The reaction F* + SiF3* → SiF4 (ligand's removal by a reducing agent's fragment; following SiF4 → SiF3* + F*; the grafted Si is bonded to one Pt of the surface) on clean Pt(111) (1.07 nm² cell) was studied in rev-vdW-DF2//r2SCAN+rVV10 (remark: not checked against measurements; its electronic state is in doubt), where its overall reaction energy, products separated equals -0.86 eV and its E$_{rxn}$, adsorbed final state, no desorption equals 0.01 eV.
A Zn atom (neighbours O at 1.86, 1.89 and 1.93 Å; nearest metal Ga at 2.98 Å; 3.65 Å from the defect) at interstitial H (charge +1; as a hydroxyl; nearest metals Zn at 2.2 Å, Zn at 2.4 Å, Ga at 2.4 Å, In at 2.7 Å and Zn at 2.8 Å) in a-InGaZnO (In:Ga:Zn = 1:3:6) was studied in LAK ΔSCF on r2SCAN geometries (remark: not checked against measurements; a learned potential made the glass; without the cell's charged background, about 0.2 eV higher per unit of positive charge), where its Zn 2p XPS binding energy shift vs. the mean over Zn atoms in the defect-free film equals 0.63 eV.
Within HSE06, gallium-site lithium complexed with a vacancy on the nitrogen sublattice in GaN (gallium mononitride) (charge 0, spin 1/2, about Cs symmetry, nucleus: Ga with 4 N at 1.93 to 1.98 Å, 6.21 Å from the atom with the most spin) (remark: this charge is never the stable one; rough, as it's sensitive to the k-mesh; the isotropic part lacks core polarization) is found to have a Fermi contact term for ⁶⁹Ga of 17.5 MHz and a Ga-69 dipolar hyperfine constant A$_{dip}$ (A∥ = A$_{iso}$ + 2A_dip) of 1.19 MHz.
CH$_{3}$CH$_{2}$I* → CH$_{3}$CHI* + H* on Ir(111) at a MeCp precoverage of 1.9 nm⁻² (1.61 nm² cell) was studied in rev-vdW-DF2 (remark: this method missed its lab check on clean surfaces' barriers; the barrier may be too high, as the path starts above the reactants' lowest state), where its forward activation barrier from the adsorbed reactant equals 1.05 eV and its activation barrier for the back reaction starting from separately adsorbed products equals 1.21 eV.
Within one-shot HSE06 on r2SCAN+rVV10 orbitals and geometries, a free-standing (001) slab of polar orthorhombic (Pca21) ZrO$_{2}$ with 6 cation layers (polar axis c, with 1 H2O taken up on each face per 27 Å² cell, faces named by its polarization as cut) (remark: not checked against measurements; the film left that phase as it relaxed, and what it became depends on the search) is found to have a surface excess energy per unit area relative to the parent crystal and gaseous H$_{2}$O at 0 K, averaged over both sides of 0.389 J m-2.
Within harmonic transition-state theory on RPBE//rev-vdW-DF2, the elementary step Al(CH$_{3}$)$_{3}$Cl* + * → Al(CH$_{3}$)$_{2}$Cl* + CH$_{3}$* on Ni(111) (remark: a bond is so stretched that an adsorbate may be little more than its pieces; only an estimate, as no saddle converged) is found to have a base-10 logarithm of the forward reaction rate constant in s⁻¹ at 200 °C of 11.6, a base-10 logarithm of the forward reaction rate constant in s⁻¹ at 300 °C of 11.7 and a base-10 logarithm of the forward reaction rate constant in s⁻¹ at 400 °C of 11.8.
Within r2SCAN molecular dynamics, a PKA on the F sublattice of AlF$_{3}$ (aluminium trifluoride) (α-AlF3 structure, bonded to 2 Al, 176-atom cell at 0 K, kicked about 3° off [10-10], 49° from pointing at a bonded neighbour, on a line that passes 0.3 Å from the F atom 5.0 Å ahead, one trajectory after a recoil of 29.7 eV) is found to have a distance of the primary knock-on atom (PKA) from its initial position at 340.71 fs of 4.08 Å.
The recoil ejection of Si from the surface of clean Si(100)-p(2×2) buckled-dimer surface after addition of 10.2 Cl atoms per nm² (kick along the outward normal to the Si atom and not to its ligands, which has 1 Si-Si and 3 Si-Cl bonds to the surface or its ligands and lies 1.03 Å below the highest atom, 1.18 nm² cell at 0 K) was studied in r2SCAN+rVV10 on r2SCAN geometries (remark: the same calculation in r2SCAN missed its lab check on differences between elements' cohesive energies), where its unrelaxed removal energy of neutral Si (all atoms fixed) equals 12.95 eV.
Tin-site indium complexed with oxygen-site nitrogen in rutile tin(IV) oxide in P4$_{2}$/mnm (charge +3, spin 1/2, about C1 symmetry, nucleus: Sn with 6 O at 2.01 to 2.16 Å, 3.18 Å from the atom with the most spin) was studied in HSE06 (remark: the isotropic part lacks core polarization), where its isotropic ¹¹⁹Sn hyperfine coupling constant A$_{iso}$ equals 22.6 MHz and its anisotropic part (A∥ − a)/2 of the ¹¹⁹Sn hyperfine interaction equals -1.31 MHz.
Within r2SCAN molecular dynamics, the recoil ejection of AlF from the surface of rearranged form of amorphous Al2O3 with F, then modified (O replaced by 2 F: 5.4 per nm²) (kick along the outward normal to the group AlF as a whole with ligands that it shared with its neighbours, which has 1 Al-O, 3 Al-F and 1 F-Al bonds to the surface and whose Al lies 2.14 Å below the highest atom, 1.11 nm² cell at 0 K, one trajectory after a recoil of 13.33 eV, the departing fragment being the kicked atoms with any ligands that hung on them, less any that have broken away) (remark: a learned potential made the glass) is found to have a peak retarding force on the leaving fragment of 5.74 eV/Å and a fragment rise at F$_{max}$ of 0.53 Å.
Within DD-PBE0 on HSE06 geometries, lanthanum-site zinc in A-lanthanum sesquioxide (charge +2, spin 3/2, about C3v symmetry, nucleus: La with 7 O at 2.32 to 2.78 Å, 5.33 Å from the atom with the most spin, mean of 3 alike) (remark: a lower, rearranged state exists; the ground state is unsure) is found to have a spin density integrated over the atom's Voronoi cell of 0.001 electrons.
Within HSE06 on r2SCAN geometries, a Ga atom (bonded to 6 O; 3.74 Å from the defect) at an O vacancy (charge +2; the missing O was bonded to 1 In, 2 Ga and 1 Zn; nearest metals In at 2.4 Å, Ga at 2.5 Å, Zn at 2.7 Å, Ga at 2.8 Å and Zn at 3.2 Å) in amorphous In-Ga-Zn oxide (In:Ga:Zn = 1:4:1) (remark: such values missed their lab check; a learned potential made the glass; includes a lasting rearrangement of the glass) is found to have a NQCC C_Q for Ga-71 of -17.4 MHz.